Q: What does r²SCAN+rVV10 give for monoclinic AsCu3Te4 (Cm)?
A: The magnetic moment is 0.00 Bohr magnetons per atom.